DFT results

r2SCAN meta-GGA predicts that Lu2Si2O7 in P4_12_12 has a compression modulus of 171 GPa.

r2SCAN meta-GGA gives Ta2ZnGa5 in P-4m2 a compression modulus of 144 GPa.

r2SCAN+U gives K2CoO3 in Cmcm a compression modulus of 42 GPa.

r2SCAN meta-GGA predicts that MnNiAl2 in Pmma has a compression modulus of 116 GPa.

r2SCAN meta-GGA predicts that Nd2CoGe2 in C2/m has a compression modulus of 68 GPa.

r2SCAN meta-GGA predicts that YSc3Tc8 in P3m1 has a compression modulus of 193 GPa.

r2SCAN+U+rVV10 predicts that Mg7MnO6(AsO4)2 in P3 has a compression modulus of 117 GPa.

r2SCAN meta-GGA gives Co3PtAl4 in P4/mmm a compression modulus of 184 GPa.

r2SCAN+U gives BaMnFeF7 in P2_1/c a compression modulus of 58 GPa.

r2SCAN meta-GGA gives LiCuS in F-43m a compression modulus of 73 GPa.

r2SCAN meta-GGA predicts that CuB4As3S2 in I-4m2 has a compression modulus of 130 GPa.

r2SCAN+rVV10 gives LiLa3Y3Al3Te2Se12 in P3 a compression modulus of 50 GPa.

r2SCAN meta-GGA gives AcMg2Cd4 in I4/mmm a compression modulus of 51 GPa.

r2SCAN meta-GGA predicts that Ba4AlNbO8 in Cmmm has a compression modulus of 110 GPa.

r2SCAN meta-GGA predicts that Ti4AlSiN2 in Pmmn has a compression modulus of 181 GPa.

r2SCAN meta-GGA predicts that Fe2OsTe6 in P-31m has a compression modulus of 106 GPa.